{"formula": "interstitial Cd impurity in carbon-doped silicon oxide (SiCOH) with 2 CH3 per 3 Si", "case": "Fermi energy at midgap", "xc": "r²SCAN+rVV10 on r²SCAN geometries", "remark": "not checked against measurements; the glass is a bond-switching model; no lower charge was tried", "most stable charge state [e]": 0.00}
{"formula": "an extra Ga atom in organosilicate glass (SiCOH) with CH2 as a quarter of its bridges", "case": "Fermi level at mid-gap", "xc": "r²SCAN+rVV10 on r²SCAN geometries", "remark": "not checked against measurements; the glass is a bond-switching model", "most stable charge state [e]": 1}